According to r2SCAN on HSE06 geometries, Ti on Hf's site next to a vacancy of O in HfO2 in Pca21 (charge +1, spin 1/2, on the O site with 4 Hf at a mean 2.18 Å, about C1 symmetry, nucleus: Hf with 7 O at 2.09 to 2.24 Å, 3.69 Å from the atom with the most spin) (remark: the electron may be partly the host's own) has a spin-up minus spin-down electron count in the atom's Voronoi cell of 0.004 electrons. According to DD-PBE0 on HSE06 geometries, substitutional vanadium on the silicon site in 4H-silicon carbide in P63mc (4H polytype, charge 0, spin 1/2, on the quasi-cubic site of Si, about Cs symmetry, nucleus: Si with 4 C at 1.88 to 1.90 Å, 3.13 Å from the atom with the most spin) has a spin-up minus spin-down electron count in the atom's Voronoi cell of 0.000 electrons.